Formula	Symmetry	Case	Method	Remark	CBM effective mass [m0]
ordered MoSe1.5Te0.5	P3m1, no. 156	-1.5% biaxial strain in the (0001) plane	r2SCAN	-	0.48
GeSc3SbS7	P3m1	-	vdW-DF-cx	doubtful	1.42
Pb1 Se2 Zn1	P3m1, no. 156	-	LDA	-	0.32
Al2 Mg1 O6 Zr1	R32, no. 155	-	PBE	-	0.66
Al1 Na1 Te2	I4/mcm, no. 140	-0.5% biaxial strain in the (001) plane	PBEsol	-	0.28
ordered Mg0.25Cd0.25Zn0.5Te	Cm, no. 8	-	PBE+D3(BJ)	-	0.09
Al1 In3 N6 Sc2	Pmm2, no. 25	-	PBEsol	-	0.14
ordered In0.5Ga0.25Al0.25N	Cm, no. 8	+2.25% uniaxial strain along [100]	PBE	-	0.10
ordered Mg0.5Zn0.5SnO2	P4mm, no. 99	-	AM05	-	0.36
Cu3 In2 O6 Sc1	C2/m, no. 12	-	PBE	-	0.54
Mg2Zn3O5	Imm2	-	r2SCAN	-	0.28
Al2 La1 O6 Y1	I-42m, no. 121	-	AM05	-	0.63
InGa4Al3N8	Cm	+3% uniaxial strain along [001], other dimensions held	PBE	-	0.18
Cd3 Mg3 Se1 Te5	P3m1, no. 156	+4.5% shear strain between [11-20] and [1-100]	PBEsol+D3(BJ)	-	0.11
Al1 Ga1 In1 O6 Y1	R3, no. 146	-0.5% biaxial strain in the (0001) plane	r2SCAN+D3(BJ)-ATM	-	0.36
cubic PbZrO3	Pm-3m, no. 221	-	PBE	-	0.28
CdI2-type HfSe2	-	-	optB88-vdW	-	0.46
ordered Y2Hf0.5Zr0.5O5	Amm2, no. 38	+0.75% biaxial strain in the (100) plane	PBE	-	0.53
TiCoBi	F-43m	-	PBEsol	-	2.05
ordered GeS0.25Se0.75	Pm, no. 6	-	LDA	-	0.24
Al2 In3 N6 Sc1	Cm, no. 8	-	PBEsol	-	0.20
Cd1 O2 Sn1	P4mm, no. 99	on the lattice of SnZnO2	SCAN	-	0.35
ordered Sn0.2Si0.8C	I-4m2, no. 119	-	LDA	-	0.29
TiS3	P21/m	-	GFN1-xTB (tight binding)	doubtful	0.58